Calculated properties

crystal, space group, theory, remark, result
monoclinic Eu₃(SeO₃)₂Cl₂, No. 5, HSE, -, theoretical minimum direct band gap 2.51 eV
Sr2TiVO6, C2/m, HSE, -, theoretical minimum direct band gap 1.90 eV
monoclinic thallium cerium bismuth selenide (Tl₂CeBiSe₄), No. 10, r2SCAN+rVV10, -, theoretical minimum direct band gap 0.38 eV
rhombohedral Ca₂NBr, No. 166, GW (G0W0 from r2SCAN), -, theoretical minimum direct band gap 4.12 eV; quasiparticle renormalization factor Z at the VBM 0.75; spectral weight of the quasiparticle peak at the CBM 0.82; theoretical energy gap including spin-orbit interaction 4.10 eV; theoretical SOC-corrected minimum direct gap 4.10 eV
monoclinic Na₂TmSbS₄, No. 10, HSE, 4f levels left out, theoretical minimum direct band gap 2.28 eV; theoretical energy gap including spin-orbit interaction 2.07 eV; theoretical SOC-corrected minimum direct gap 2.23 eV
C11H14N2O, C2/c, HSE, -, theoretical minimum direct band gap 5.13 eV; theoretical energy gap including spin-orbit interaction 5.12 eV
orthorhombic LiTmSiO₄, No. 62, HSE, 4f levels left out, theoretical minimum direct band gap 6.73 eV
monoclinic Na₂UO₂Cl₄, No. 12, HSE, -, theoretical minimum direct band gap 4.11 eV; theoretical energy gap including spin-orbit interaction 3.82 eV; theoretical SOC-corrected minimum direct gap 3.85 eV
trigonal cadmium zinc telluride (CdZnTe₂), No. 156, GW (G0W0 from r2SCAN), -, theoretical minimum direct band gap 1.93 eV; quasiparticle renormalization factor Z at the VBM 0.78; spectral weight of the quasiparticle peak at the CBM 0.80; theoretical energy gap including spin-orbit interaction 1.66 eV; theoretical SOC-corrected minimum direct gap 1.66 eV
Dy2O2S, P-3m1, HSE, 4f levels left out, theoretical minimum direct band gap 4.35 eV
LiBaUN3, P21/m, HSE, -, theoretical minimum direct band gap 2.45 eV; theoretical energy gap including spin-orbit interaction 2.20 eV; theoretical SOC-corrected minimum direct gap 2.33 eV
NaTlCl3, R3, HSE, -, theoretical minimum direct band gap 2.89 eV; theoretical energy gap including spin-orbit interaction 2.79 eV; theoretical SOC-corrected minimum direct gap 2.90 eV
monoclinic Cs₂UAs₂S₆, No. 12, HSE, -, theoretical minimum direct band gap 1.99 eV; theoretical energy gap including spin-orbit interaction 1.61 eV; theoretical SOC-corrected minimum direct gap 1.75 eV
monoclinic rubidium sodium cerium bromide (Rb₂NaCeBr₆), No. 14, r2SCAN+U, -, theoretical minimum direct band gap 2.14 eV
monoclinic magnesium manganese vanadium oxide (MgMnV₂O₆), No. 8, HSE, -, theoretical minimum direct band gap 2.50 eV
monoclinic NaYMgWO₆, No. 4, HSE, -, theoretical minimum direct band gap 5.13 eV; theoretical energy gap including spin-orbit interaction 5.00 eV; theoretical SOC-corrected minimum direct gap 5.05 eV
cubic Cs₂CuCmCl₆, No. 225, HSE, -, theoretical minimum direct band gap 4.28 eV; theoretical energy gap including spin-orbit interaction 4.09 eV
tetragonal francium copper bromide (FrCuBr₂), No. 84, HSE, -, theoretical minimum direct band gap 3.31 eV; theoretical energy gap including spin-orbit interaction 3.28 eV; theoretical SOC-corrected minimum direct gap 3.28 eV
monoclinic potassium magnesium scandium sulfide (KMgScS₃), No. 11, r2SCAN+rVV10, -, theoretical minimum direct band gap 2.53 eV
trigonal AgWAsO₆, No. 163, HSE, -, theoretical minimum direct band gap 1.75 eV; theoretical energy gap including spin-orbit interaction 1.52 eV; theoretical SOC-corrected minimum direct gap 1.70 eV
monoclinic copper magnesium fluoride (CuMgF₅), No. 15, HSE, -, theoretical minimum direct band gap 3.63 eV
trigonal Cs₃CdGe₂Br₉, No. 164, HSE, -, theoretical minimum direct band gap 2.11 eV; theoretical energy gap including spin-orbit interaction 1.87 eV
monoclinic barium silver titanium fluoride (BaAg₂TiF₈), No. 10, HSE, -, theoretical minimum direct band gap 3.81 eV; theoretical energy gap including spin-orbit interaction 3.68 eV
triclinic C₁₅H₁₀BrClO₃S, No. 2, r2SCAN+rVV10, -, theoretical minimum direct band gap 3.32 eV
monoclinic nickel vanadium oxide (NiV₃O₈), No. 5, HSE, -, theoretical minimum direct band gap 2.37 eV
trigonal InRhTeO₆, No. 163, r²SCAN, -, theoretical minimum direct band gap 1.41 eV; theoretical energy gap including spin-orbit interaction 1.11 eV
trigonal lithium lead indium chloride (LiPbInCl₆), No. 163, HSE, -, theoretical minimum direct band gap 4.25 eV; theoretical energy gap including spin-orbit interaction 3.78 eV; theoretical SOC-corrected minimum direct gap 3.80 eV
triclinic Ni₂GaSeS₂, No. 1, HSE, -, theoretical minimum direct band gap 1.32 eV
Ca2MnNb2O8, C2/c, HSE, -, theoretical minimum direct band gap 3.86 eV
tetragonal LiZnPSe₄, No. 82, HSE, -, theoretical minimum direct band gap 3.06 eV; theoretical energy gap including spin-orbit interaction 2.59 eV
monoclinic BiSAt, No. 11, HSE, -, theoretical minimum direct band gap 2.01 eV; theoretical energy gap including spin-orbit interaction 0.34 eV; theoretical SOC-corrected minimum direct gap 0.62 eV
magnesiotaaffeite-2N'2S (Mg₃BeAl₈O₁₆), -, HSE, -, theoretical minimum direct band gap 7.27 eV; theoretical energy gap including spin-orbit interaction 7.26 eV